Ca(SeH)I in P63mc | r2SCAN+rVV10 shifted to the HSE06 gap | static index of refraction (electronic only) 1.93 | high-frequency dielectric constant 3.72 | index of refraction n for 589 nm light 1.98 | long-wavelength birefringence 0.003 | birefringence at a wavelength of 589 nm 0.010 | reciprocal dispersive power 23
Ti in Fmmm | r²SCAN | reflectance trough wavelength 540 nm | R<sub>min</sub> at the reflectivity dip 43 %
Mg3Zr in P4/mmm | r²SCAN | zirconium 4d occupation number per atom 3.5 | occupied Zr 4d band center relative to the Fermi level -1.19 eV
AgIn8 in I4/mmm | r²SCAN | bulk modulus B<sub>0</sub> 46 GPa
Pd<sub>4</sub>RhCa<sub>5</sub> in P4/mmm | r²SCAN | rhodium 4d occupation number per atom 8.9 | occupied Rh 4d band center relative to the Fermi level -1.52 eV | palladium 4d occupation number per atom 9.7 | occupied Pd 4d band center relative to the Fermi level -2.73 eV
VTi<sub>6</sub>Te<sub>2</sub> in P-62m | r²SCAN | principal EFG component V<sub>zz</sub> at the V site 3.98 ×10²¹ V/m² | EFG asymmetry parameter η at the V site 0.00 | V NQCC (absolute value) 5.01 MHz | highest V NQR frequency 1.07 MHz | principal EFG component V<sub>zz</sub> at the Te site -4.11 ×10²¹ V/m² | EFG asymmetry parameter η at the Te site 0.00
C<sub>9</sub>H<sub>14</sub>Cl<sub>6</sub>N<sub>2</sub>O<sub>4</sub> in P2<sub>1</sub> | r2SCAN+rVV10 | computed minimum vertical gap between the valence and conduction bands 4.38 eV
Li2Ag2Au2InAl in P-4m2 | r²SCAN | optical absorption per unit volume of a small spherical particle in water between 400 and 700 nm 21 μm²/μm³ | optical absorption per unit volume of a small spherical particle in water between 700 and 1350 nm 1.5 μm²/μm³
SrAu4Ga2Al in R-3m | r²SCAN | interband ε<sub>2</sub> at 3 eV 11 | interband ε<sub>2</sub> at 5 eV 3.5
CaAu2In in Fm-3m | r²SCAN | ⟨q<sub>Bader</sub>⟩(Ca) 1.41 e | ⟨q<sub>Bader</sub>⟩(Au) -0.94 e | ⟨q<sub>Bader</sub>⟩(In) 0.48 e
Co<sub>5</sub>Cr in Amm2 | r²SCAN | 3d-projected local density of states at the Fermi level per eV per chromium atom 1.05 | 3d-projected local density of states at the Fermi level per eV per cobalt atom 0.72
SnHfEuRaO<sub>6</sub> in F-43m | r²SCAN | tin 5s occupation number per atom 0.6 | Sn 5s-band center vs. VBM (occupied states) -9.77 eV | tin 5p occupation number per atom 0.9 | Sn 5p-band center vs. VBM (occupied states) -7.22 eV | oxygen 2p occupation number per atom 5.0 | O 2p-band center vs. VBM (occupied states) -5.21 eV